crystal	space group	case	functional	remark	result	observed
1T-NbTe2	P-3m1	-	DFT-LDA	-	near-Fermi-level density of states (DOS, window half-width ≈ 0.2 eV) 0.673 states/eV per atom; mean carrier speed at the Fermi energy 4.484 10⁵ m/s	-
TaRuO<sub>4</sub>	Cmmm	-	DFT (PBEsol)	-	mean atomic volume 11.1 Å^3/atom	-
Zr<sub>2</sub>SeTe<sub>3</sub>	P3m1	-	rVV10	-	lattice parameter along the a axis 3.912 Å; lattice constant c 27.45 Å; ρ<sub>calc</sub> 5.880 g/cm³; ⟨d<sub>NN</sub>⟩ 2.882 Å; minimum distance from Zr to its nearest neighbors 2.739 Å; maximum first-shell Zr–neighbour separation r<sub>max</sub> 2.989 Å	-
fcc Ca	Fm-3m	-	DFT (PBEsol)	-	K<sub>0</sub> 18 GPa	bulk modulus = 17.2 GPa
SnPtS<sub>4</sub>	P3m1	(0001) biaxial strain, ε = +1.6%	r2SCAN+D3(BJ)	without LO-TO splitting	maximum zone-center phonon frequency (no LO-TO splitting) 354 cm^-1	-
delta-WN	-	-	r2SCAN meta-GGA	-	near-Fermi-level density of states (DOS, window half-width ≈ 0.2 eV) 0.491 states/eV per atom; mean carrier speed at the Fermi energy 7.317 10⁵ m/s	-
Mg5ZnO6	P31m	-	DFT (PBEsol)	-	theoretical direct gap E<sub>g</sub>,dir 2.795 eV	-
WC-type NbN	P-6m2	+2.4% biaxial strain in the (10-10) plane	r2SCAN meta-GGA	-	theoretical band gap 0.00 eV	unstrained NbN (δ, cubic, Fm-3m): band gap = 0 eV (a metal, no gap)
Al<sub>2</sub>SeS	R3m	(0001) biaxial strain, ε = +1.2%	r2SCAN+rVV10	-	mean atomic volume 23.7 Å^3/atom	-
Cs<sub>2</sub>PbZnBr<sub>6</sub>	Pmm2	at p = 3 GPa	DFT-LDA	-	lattice parameter along the a axis 5.440 Å; cell length b 9.841 Å; lattice constant c 5.688 Å; ρ<sub>calc</sub> 5.551 g/cm³; ⟨d<sub>NN</sub>⟩ 2.751 Å; minimum distance from Cs to its nearest neighbors 3.577 Å	-
InC	Fm-3m	in the unit cell of InN	DFT (PBEsol)	-	near-Fermi-level density of states (DOS, window half-width ≈ 0.2 eV) 0.475 states/eV per atom; mean carrier speed at the Fermi energy 8.336 10⁵ m/s; shear modulus (VRH average) 78.82 GPa; polycrystalline Young's modulus (Hill) 209.2 GPa; C<sub>11</sub> 357.4 GPa; C<sub>12</sub> 124.2 GPa	-
Rb2P3	Fmmm	on the lattice of Rb2As3	DFT (PBE)	-	K<sub>0</sub> 7 GPa	-